compound  space group  system  measured  method  result
hexagonal ordered W₀.₅Mo₀.₅O₃  P6̄, no. 174  -  -  r2SCAN+U  volume 15.4 Å³/atom
rhombohedral LuCsO₂  R3̄m, no. 166  -  LuCsO2 (phase not stated): density = 7.8 g/cm³  r2SCAN meta-GGA  density 7.98 g/cm³; energy above competing phases 9 meV/atom; cohesive energy 5.53 eV/atom
yellow-phase rubidium tin iodide  Pnma, no. 62  -  -  r2SCAN meta-GGA  electronic permittivity by r2SCAN 6.13
orthorhombic Al₃ScO₆  Pna2₁, no. 33  (1 0 2) surface plane  -  r2SCAN meta-GGA  surface energy 1.75 J/m2